Q: What does r2SCAN give for tetragonal RhAl4 (space group I4/m)?
A: The formation energy is -0.4 eV/atom.

Q: What does BEEF-vdW give for tetragonal Al6BiSbTe4 (space group P4/mmm) (SL with (m, n) = (1, 1))?
A: The density of states within about 0.4 eV of the Fermi level is 0.355 states/eV per atom.

Q: What does mBEEF give for monoclinic TiNi2Pt2 (space group P2/m) (SL with (m, n) = (1, 1))?
A: The calculated band gap is 0.0 eV.

Task: estimate the SCAN+rVV10 result for CdHgS2 (space group R-3m).
Answer: density of states within about 0.4 eV of the Fermi level 0.327 states/eV per atom

Q: What does MS-PBEl give for L12 SnNi3?
A: The density of states within about 0.4 eV of the Fermi level is 0.733 states/eV per atom.

Q: What does PBEsol give for monoclinic Y2Ir2AlGa2 (space group Cm)?
A: The density of states within about 0.4 eV of the Fermi level is 0.512 states/eV per atom and the highest zone-centre vibration of the computed cell is 325.1 cm⁻¹.

Task: estimate the r2SCAN result for monoclinic TaNbAs4 (space group P2/c) (SL with (m, n) = (2, 2)).
Answer: density 8.752 g/cm³, mean distance to the nearest neighbour 2.604 Å, lattice constant a 7.817 Å, lattice constant b 6.840 Å, lattice constant c 9.368 Å and β of the conventional cell 119.7 °

Task: estimate the MACE-MPA-0+D3(BJ) (machine-learned potential) result for tetragonal CuHg2BS4 (space group I-4).
Answer: volume 19 Å³/atom

Q: What does r2SCAN give for orthorhombic AgGaSeS (space group Pmm2) (SL with (m, n) = (1, 1))?
A: The bulk modulus is 63 GPa.

Task: estimate the OFR2 result for monoclinic Pt3PdCoNiSi3Ge3 (space group Pm) (SL with (m, n) = (1, 1)) (remark: doubtful: it includes the strain energy of another functional's geometry).
Answer: formation energy -0.4 eV/atom

Q: What does SevenNet-0 (machine-learned potential) give for BaCrNiAs2 (space group I-4m2) (remark: doubtful: it relaxed to a cell whose proportions differ from the given one's by over 8%)?
A: The bulk modulus is 61 GPa.

Task: estimate the AM05 result for tetragonal CoIrAl2 (space group P4/mmm) (SL with (m, n) = (1, 1)).
Answer: magnetic moment 0.0 μB/atom